Calculated properties

- HfZrSe3Te in #156, neutral Hf vacancy, pure-element reservoirs, 24-atom supercell: DFT-LDA (remark: doubtful: it includes the strain energy of another functional's geometry) defect formation energy 4.78 eV
- Sb2STe2 in #156, Se on the S site (site 2 of 3), substituted fraction x = 1/9: PBEsol+D3 (remark: doubtful: it includes the strain energy of another functional's geometry) substitution energy 0.07 eV
- CuBi in P63/mmc, (10-10) surface, 15.0 Å film: PBE+D3(BJ) (remark: doubtful: it includes the strain energy of another functional's geometry) surface energy 0.91 J/m²
- CaZn3Pd2 in #65: GGA-PBE density of states within about 0.4 eV of the Fermi level 0.399 states/eV per atom, energy of mixing from CaPd5 and CaZn5 in the P6/mmm structure -258.3 meV/atom
- LiGaO2 (lithium gallate) in #33, (010) surface, 9.6 Å slab: r²SCAN ionization potential 6.75 eV
- Ti3Nb2N5 in #12, C on the N site (site 3 of 3), substituted fraction x = 1/15: vdW-DF-cx density of states within about 0.4 eV of the Fermi level 0.407 states/eV per atom
- 6H-zinc sulfide, (10-10) surface, 4.4 Å slab: DFT-LDA theoretical band gap 0.67 eV [measured: bulk ZnS (6H, P63mc): band gap = 3.84 eV]
- Al3V3N8 in #174, C on the N site (next to 3 V), 12.5% C doping: GGA-PBEsol (remark: doubtful: the average over energy may be far from the value at the Fermi level itself, and can even change the other way) density of states within about 0.4 eV of the Fermi level 0.162 states/eV per atom
- B1 hafnium carbide, (001) surface, 11.5 Å slab: r²SCAN work function 4.17 eV [measured: HfC (Fm-3m): work function = 3.4 eV]
- BaSrNF in #160, (11-20) surface, 3.8 Å slab: HSE06@PBE theoretical band gap 1.32 eV
- TaNbMoP3 in Amm2: r²SCAN lattice constant a 6.530 Å, lattice constant b 3.293 Å, lattice constant c 17.17 Å, density 8.325 g/cm³, mean distance to the nearest neighbour 2.492 Å, mean distance from Mo to its 6 nearest neighbours 2.477 Å
- Ag3CuAu2In2 in #25: GGA-PBEsol (remark: doubtful) lattice constant b 9.170 Å, lattice constant c 5.122 Å, mean distance from Cu to its 10 nearest neighbours 2.828 Å